DFT results

- La3BiPO (P21/m): r2SCAN+rVV10 Vzz at the Bi nucleus 17.5 ×10²¹ V/m², ηQ(Bi) 0.07, magnitude of the Bi quadrupole coupling constant 179 MHz, highest Bi NQR frequency 29.8 MHz, Vzz at the P nucleus 0.71 ×10²¹ V/m², ηQ(P) 0.70
- Sr6Cu2N (P2_1/c): DFT-r2SCAN Vzz at the Cu nucleus 2.37 ×10²¹ V/m², ηQ(Cu) 0.28, magnitude of the Cu quadrupole coupling constant 12.6 MHz, highest Cu NQR frequency 6.38 MHz, Vzz at the N nucleus 0.66 ×10²¹ V/m², ηQ(N) 0.78
- K2AgS8O26 (P-1): DFT-r2SCAN Vzz at the K nucleus 1.28 ×10²¹ V/m², ηQ(K) 0.67, magnitude of the K quadrupole coupling constant 1.87 MHz, highest K NQR frequency 1.00 MHz, Vzz at the Ag nucleus -2.60 ×10²¹ V/m², ηQ(Ag) 0.60
- NaAgRuF6 (P-31c): DFT-r2SCAN Vzz at the Ru nucleus 24.6 ×10²¹ V/m², ηQ(Ru) 0.11, magnitude of the Ru quadrupole coupling constant 273 MHz, highest Ru NQR frequency 81.8 MHz, Vzz at the F nucleus 13.9 ×10²¹ V/m², ηQ(F) 0.25
- Ca4TiTa3N8 (R-3m): DFT-r2SCAN Vzz at the Ti nucleus -0.96 ×10²¹ V/m², ηQ(Ti) 0.00, magnitude of the Ti quadrupole coupling constant 5.73 MHz, highest Ti NQR frequency 1.23 MHz, Vzz at the Ta nucleus 4.03 ×10²¹ V/m², ηQ(Ta) 0.04
- Ti4CN3 (P2/c): DFT-r2SCAN Vzz at the C nucleus -0.07 ×10²¹ V/m², ηQ(C) 0.20
- Ba3Bi2O7 (I4/mmm): DFT-r2SCAN Vzz at the Bi nucleus -10.3 ×10²¹ V/m², ηQ(Bi) 0.00, magnitude of the Bi quadrupole coupling constant 105 MHz, highest Bi NQR frequency 17.6 MHz
- ZrFe4Ge2 (Pnnm): DFT-r2SCAN Vzz at the Zr nucleus -5.53 ×10²¹ V/m², ηQ(Zr) 0.65, magnitude of the Zr quadrupole coupling constant 23.6 MHz, highest Zr NQR frequency 6.60 MHz, Vzz at the Ge nucleus 2.01 ×10²¹ V/m², ηQ(Ge) 0.72
- C13H10ClN3OS (P-1): r2SCAN+rVV10 Vzz at the O nucleus -15.2 ×10²¹ V/m², ηQ(O) 0.08, magnitude of the O quadrupole coupling constant 9.43 MHz, highest O NQR frequency 2.82 MHz, Vzz at the S nucleus 20.0 ×10²¹ V/m², ηQ(S) 0.92
- Hf4SiN3 (P6_3/mmc): DFT-r2SCAN Vzz at the Si nucleus -6.54 ×10²¹ V/m², ηQ(Si) 0.00
- RbMg(CO3)2 (C2/c): DFT-r2SCAN Vzz at the Rb nucleus 4.91 ×10²¹ V/m², ηQ(Rb) 0.22, magnitude of the Rb quadrupole coupling constant 15.9 MHz, highest Rb NQR frequency 8.00 MHz, Vzz at the Mg nucleus -1.12 ×10²¹ V/m², ηQ(Mg) 0.21
- SrBiO2F (P2_1/m): DFT-r2SCAN Vzz at the Sr nucleus 6.30 ×10²¹ V/m², ηQ(Sr) 0.09, magnitude of the Sr quadrupole coupling constant 46.4 MHz, highest Sr NQR frequency 7.73 MHz, Vzz at the Bi nucleus -60.2 ×10²¹ V/m², ηQ(Bi) 0.50
- InRuO4 (P2_1/c): DFT-r2SCAN Vzz at the In nucleus 12.2 ×10²¹ V/m², ηQ(In) 0.36, magnitude of the In quadrupole coupling constant 228 MHz, highest In NQR frequency 37.7 MHz, Vzz at the Ru nucleus -7.31 ×10²¹ V/m², ηQ(Ru) 0.33
- Pd5Cu5Ag2 (P-1): DFT-r2SCAN Vzz at the Ag nucleus 2.46 ×10²¹ V/m², ηQ(Ag) 0.60
- Mg2MnTaN4 (P2/m): DFT-r2SCAN Vzz at the Mn nucleus 3.49 ×10²¹ V/m², ηQ(Mn) 0.15, magnitude of the Mn quadrupole coupling constant 27.8 MHz, highest Mn NQR frequency 8.31 MHz, Vzz at the Ta nucleus -26.6 ×10²¹ V/m², ηQ(Ta) 0.01
- La3Cu2 (P4/mbm): DFT-r2SCAN Vzz at the Cu nucleus -4.35 ×10²¹ V/m², ηQ(Cu) 0.73, magnitude of the Cu quadrupole coupling constant 23.1 MHz, highest Cu NQR frequency 12.5 MHz